First-principles data

formula; case; theory; remark; result
methylated amorphous SiO2 (a model of SiOCH), with 2.8 Si-CH3 and 1.4 OH per nm²; "TiBr4 adsorbed on a full inhibitor layer of (dimethylamino)trimethylsilane (bound by SiMe3(NMe2) + H* → SiC3H9* + C2H7N; 0.7 per nm²), 1.45 nm² cell, gas at 10 Pa"; transition-state theory on r2SCAN+rVV10; "not checked against measurements; one patch of a glass that a learned potential made; the slab may have a lower form; with estimated vibrations"; common logarithm of the fraction of sites occupied by the intact molecule at equilibrium at 400 °C, disregarding reactions -10.1
clean W(110); "isopropoxodimethylaluminium adsorbed on a full inhibitor layer of acetylacetone (enol) (bound by Hacac → C5H7O2* + ½ H2; 2.7 per nm²), 1.48 nm² cell, gas at 10 Pa"; transition-state theory on optB88-vdW//r2SCAN+rVV10; "not checked against measurements; with estimated vibrations"; common logarithm of the fraction of sites occupied by the intact molecule at equilibrium at 250 °C, disregarding reactions -7.6
clean Cu(111); "tricarbonyl(trimethylenemethane)ruthenium adsorbed on a full inhibitor layer of CF3COOH (bound by CF3COOH → C2O2F3* + ½ H2; 6.1 per nm²), 1.48 nm² cell, gas at 10 Pa"; transition-state theory on optB88-vdW//r2SCAN+rVV10; "not checked against measurements; with estimated vibrations"; common logarithm of the fraction of sites occupied by the intact molecule at equilibrium at 250 °C, disregarding reactions -10.3
bare Mo(110); (dimethylamino)trimethylsilane adsorbed, 1.12 nm² cell, gas at 10 Pa; transition-state theory on rev-vdW-DF2//r2SCAN+rVV10; this method missed its lab check on desorption; common logarithm of the fraction of sites occupied by the intact molecule at equilibrium at 250 °C, disregarding reactions -4.0
clean Ru(0001); pentakis(dimethylamido)tantalum adsorbed, 1.01 nm² cell, gas at 10 Pa; transition-state theory on r2SCAN+rVV10; -; common logarithm of the fraction of sites occupied by the intact molecule at equilibrium at 250 °C, disregarding reactions 0.0
amorphous Si3N4 with surface densities of 4.3 NH2 and 4.3 NH per nm²; "MoO2Cl2 adsorbed on a full inhibitor layer of butanoic acid (bound by nPrCOOH + NH2* → C4H7O2* + NH3; 4.3 per nm²), 1.16 nm² cell, gas at 10 Pa"; transition-state theory on HSE06-D3(BJ)//r2SCAN+rVV10; "not checked against measurements; one patch of a glass that a learned potential made; the slab has a lower form; with estimated vibrations"; common logarithm of the fraction of sites occupied by the intact molecule at equilibrium at 400 °C, disregarding reactions -4.9
a-HfO2 (6.7 OH/nm²); "tetrakis(tert-butoxo)hafnium adsorbed on a full inhibitor layer of acetic acid (bound by AcOH + OH* → C2H3O2* + H2O; 6.7 per nm²), 1.19 nm² cell, gas at 10 Pa"; transition-state theory on r2SCAN+rVV10; "not checked against measurements; crowded by its periodic images; one patch of a glass that a learned potential made; with estimated vibrations"; common logarithm of the fraction of sites occupied by the intact molecule at equilibrium at 250 °C, disregarding reactions -8.8
a-Al2O3 (7.2 OH/nm²); "MoO2Cl2 adsorbed on a full inhibitor layer of tris(dimethylamino)(methyl)silane (bound by SiMe(NMe2)3 + H* → SiC5H15N2* + C2H7N; 1.8 per nm²), less one molecule per cell,, 1.11 nm² cell, gas at 10 Pa"; transition-state theory on HSE06-D3(BJ)//r2SCAN+rVV10; "not checked against measurements; one patch of a glass that a learned potential made; the slab has a lower form; with estimated vibrations"; common logarithm of the fraction of sites occupied by the intact molecule at equilibrium at 400 °C, disregarding reactions -2.4
bare (100) face of TiN; "SiH2I2 adsorbed on a full inhibitor layer of aniline (bound by aniline → C6H6N* + ½ H2; 4.5 per nm²), 1.78 nm² cell, gas at 10 Pa"; transition-state theory on r2SCAN+rVV10; "not checked against measurements; with estimated vibrations"; common logarithm of the fraction of sites occupied by the intact molecule at equilibrium at 400 °C, disregarding reactions -11.2
amorphous MoO3 with 4.1 OH/nm² (model of the native oxide on Mo); trimethoxy(propyl)silane adsorbed, 1.46 nm² cell, gas at 10 Pa; transition-state theory on HSE06-D3(BJ)//r2SCAN+rVV10; "not checked against measurements; one patch of a glass that a learned potential made"; common logarithm of the fraction of sites occupied by the intact molecule at equilibrium at 250 °C, disregarding reactions -5.8